[r²SCAN+rVV10 with HSE06 band edges] GaAl4Sb5 (Imm2), Sb on Ga's site: ZPL energy for hole capture by the 0 charge state = 0.84 eV, relaxation energy for hole capture in charge state 0 = 0.07 eV, PL band maximum ħω_max for radiative capture of a VBM hole in charge state 0 = 0.77 eV, photoluminescence linewidth at 300 K for recombination of a valence-band hole with the defect in charge state 0 = 0.14 eV
[HSE06 hybrid DFT] Y₂TeSe₂ (Immm), Y-site vacancy (remark: further charges may be stable): (3+/+) level relative to the valence band maximum = 0.38 eV, (3+/+) level's depth below the conduction band minimum = 1.76 eV, (+/3−) level relative to the valence band maximum = 0.89 eV, (+/3−) level's depth below the conduction band minimum = 1.25 eV
[HSE06 hybrid DFT] HfSiO4 (I41/amd), Si on Hf's site next to Y on Hf's site: E_bind for E_F = E_v + E_g/2 (positive means attraction) = 0.11 eV, E_bind for n-type limit, E_F = E_c (positive means attraction) = -0.39 eV, E_bind for neutral defects (positive means attraction) = 0.94 eV
[HSE06 hybrid DFT] BaLaAgSe₂S (Cmcm), Sr at the Ag position: (+/0) level relative to the valence band maximum = 2.26 eV, (+/0) level's depth below the conduction band minimum = 0.05 eV
[HSE06 hybrid DFT] SrCaLaBiO₆ (010) (Pc), top layer O, then O and SrO, from the bulk band edges: valence band maximum below the vacuum level = 6.97 eV
[HSE06 hybrid DFT] Si2Se (Cmcm), Se vacancy: (0/−) level relative to the valence band maximum = 0.28 eV, (0/−) level's depth below the conduction band minimum = 0.23 eV
[r2SCAN meta-GGA] Sr₂Zn₂Sb₂O (11-20) (P6₃/mmc), top layer Sr₂Zn₂Sb₂O, then Sr₂Zn₂Sb₂O, from the bulk band edges: electron affinity (EA) = 2.82 eV
[r2SCAN meta-GGA] Na₃Ca₃AlP₄ (11-20) (P6₃mc), top layer Na (out of NaCaP), then CaP (out of NaCaP) and NaCaAlP₂: surface formation energy = 0.63 J/m²
[r2SCAN meta-GGA] Bi₃RhO₇ (110) (C222₁), top layer half a plane of O, then 2 O and 2 Bi: work function φ = 5.37 eV
[r2SCAN meta-GGA] MnFeCuGe₂ (101) (Pmma), top layer Ge, then MnCu: work function φ = 4.58 eV
[r2SCAN meta-GGA] Pr₅Ni₆In₁₁ (010) (Cmmm), top layer 2 Ni, then 2 In and, on the other side, top layer Ni, then PrIn₅: surface energy averaged over both terminations = 1.14 J/m², directionally averaged mean tensile surface stress f = 1.0 N/m
[r²SCAN+rVV10 with HSE06 band edges] Bi₄Se₃S₃ (Pmc2₁), Sn at the Bi position, site 2a at 0 0.09 0, in the growth that favours it most (remark: further charges may be stable): midgap formation energy = 0.54 eV
[HSE06 hybrid DFT] CdGe0.875Si0.125P2 (I-42d), random alloy: calculated energy band gap = 1.79 eV
[r2SCAN meta-GGA] CaAu₅Zn (101) (I-4m2), top layer half a plane of Ca, then Zn: work function φ = 3.35 eV
[r2SCAN meta-GGA] Ir2Al5 (P63/mmc), (10-11) surface, ending in Al over Al and 2 Ir: work function φ = 4.35 eV
[HSE06 hybrid DFT] Y₂Te₃ (R-3m), F at the Te position, site 6c at 0 0 0.22 (remark: further charges may be stable): (+/0) level relative to the valence band maximum = 1.47 eV, (+/0) level's depth below the conduction band minimum = 0.04 eV